{"formula": "a-Si0.8In0.2O1.9–In2AsP interface", "xc": "dielectric-dependent PBE0", "remark": "a learned potential made the glass; this method failed its lab check", "computed insulator gap [eV]": 7.092}
{"formula": "a-Sm0.9Al0.1O1.5–GaN interface", "xc": "dielectric-dependent PBE0", "remark": "a learned potential made the glass; 4f levels left out", "computed insulator gap [eV]": 5.336}
{"formula": "amorphous Si0.8Ga0.2O1.63N0.18 on GaSb", "xc": "dielectric-dependent PBE0", "remark": "a learned potential made the glass; this method failed its lab check", "computed insulator gap [eV]": 7.740}
{"formula": "a-Y0.7La0.3O1.5–4H-SiC interface", "xc": "dielectric-dependent PBE0", "remark": "a learned potential made the glass", "computed insulator gap [eV]": 5.427}
{"formula": "a-Ga0.8Al0.2O1.09N0.27–4H-SiC interface", "xc": "dielectric-dependent PBE0", "remark": "a learned potential made the glass", "computed insulator gap [eV]": 4.195}
{"formula": "a-Hf0.6Y0.4O1.54N0.17–SiGe interface", "xc": "dielectric-dependent PBE0", "remark": "a learned potential made the glass; this method failed its lab check", "computed insulator gap [eV]": 5.218}
{"formula": "a-Ti0.6Al0.4O1.31N0.33–1L MoS2 interface", "xc": "dielectric-dependent PBE0", "remark": "a learned potential made the glass; this method failed its lab check", "computed insulator gap [eV]": 4.106}
{"formula": "a-SnSrO3–GaN interface", "xc": "dielectric-dependent PBE0", "remark": "a learned potential made the glass", "computed insulator gap [eV]": 4.253}
{"formula": "a-Ta2O5–InP interface", "xc": "dielectric-dependent PBE0", "remark": "a learned potential made the glass; this method failed its lab check", "computed insulator gap [eV]": 5.679}
{"formula": "a-BeO–1L WS2 interface", "xc": "dielectric-dependent PBE0", "remark": "a learned potential made the glass; this method failed its lab check", "computed insulator gap [eV]": 8.335}
{"formula": "amorphous Sc2Sn2O7 on 4H-SiC", "xc": "dielectric-dependent PBE0", "remark": "a learned potential made the glass", "computed insulator gap [eV]": 4.219}
{"formula": "a-Ga0.9B0.1O1.5–GaN interface", "xc": "dielectric-dependent PBE0", "remark": "a learned potential made the glass", "computed insulator gap [eV]": 5.128}